Computed values

compound & symmetry & system & functional & work function φ [eV] \\
\hline
Nb₆O & C2/m, monoclinic & (131̄) facet & DFT (r2SCAN) & 4.4 \\
V₂W & P3̄m1, trigonal & (101̄0) facet & DFT (r2SCAN) & 3.9 \\
HoErB₈ & Cmmm, orthorhombic & (221) facet & r2SCAN+rVV10 & 3.8 \\
BiSe₂ & P3̄m1, trigonal & (112̄0) facet & r2SCAN+rVV10 & 4.9 \\
Cu5MnSe4 & Imma & (110) surface & DFT (r2SCAN) & 5.2 \\
KBaGaC₆ & P3̄m1, trigonal & (0001) facet & r2SCAN+rVV10 & 2.9 \\
Co₂PtGe₄As₂ & P2₁/c, monoclinic & (101̄) facet & DFT (r2SCAN) & 4.6 \\
Pt₂Ge & P3̄, trigonal & (21̄1̄1) facet & DFT (r2SCAN) & 5.2 \\
Cs3C8 & P-6m2 & (0001) surface & r2SCAN+rVV10 & 1.9 \\
W₃Al₂Si₄ & C2, monoclinic & (001) facet & DFT (r2SCAN) & 4.3 \\
CaIr₂Si₂ & Pnma, orthorhombic & (100) facet & DFT (r2SCAN) & 3.1 \\
Sc₇Pd₃₉BeAlSn₈ & Imm2, orthorhombic & (010) facet & DFT (r2SCAN) & 4.7 \\
ZrPb & Cmcm & (111) surface & DFT (r2SCAN) & 3.9 \\
Nd₅NSe₄ & C2/m, monoclinic & (312̄) facet & DFT (r2SCAN) & 2.4 \\
In₃Te₂Se & I4/mmm, tetragonal & (001) facet & r2SCAN+rVV10 & 4.4 \\
MoRe2B & Cmcm & (010) surface & DFT (PBEsol) & 5.1 \\
La₃CSb & Cmmm, orthorhombic & (110) facet & DFT (r2SCAN) & 2.9 \\
La₆C₂As₅H₆ & R3̄m, rhombohedral & (0001) facet & r2SCAN+D4 & 2.2 \\
Ba3Pd2 & R-3 & (11-20) surface & DFT (r2SCAN) & 2.3 \\
CuAu₃ & I4̄3m, cubic & (110) facet & DFT (r2SCAN) & 4.9 \\
NbFeSi2 & Pbam & (121) surface & DFT (r2SCAN) & 4.5 \\
Cs₂AuH₂ & Cmce, orthorhombic & (510) facet & r2SCAN+rVV10 & 2.0 \\
CaPd₆Ag & P4/mmm, tetragonal & (112) facet & DFT (r2SCAN) & 4.1 \\
ScCo₂RuB₂ & Cmmm, orthorhombic & (100) facet & DFT (r2SCAN) & 4.3 \\
Ti₃BO & Pnma, orthorhombic & (101) facet & DFT (r2SCAN) & 3.4 \\
Ag₃F₄ & R3̄m, rhombohedral & (0001) facet & r2SCAN+rVV10 & 6.8 \\
FePd & P4/nmm & (101) surface & DFT (r2SCAN) & 4.4 \\
Hf₂Se₃ & Fddd, orthorhombic & (100) facet & DFT (r2SCAN) & 3.8 \\
LiAuAl₂ & Fm3̄m, cubic & (110) facet & DFT (r2SCAN) & 3.4 \\
CuFeS₂ & I4̄2d, tetragonal & (100) facet & DFT (r2SCAN) & 6.0 \\
Y₂ZrN₃ & I4/mmm, tetragonal & (001) facet & DFT (r2SCAN) & 1.7 \\
VCoB₃ & Cmcm, orthorhombic & (010) facet, no spin & DFT (PBEsol) & 5.2 \\